Calculated properties

r2SCAN predicts that Pr₅Si₃ in I4/mcm has a volume of 27.4 Å³/atom.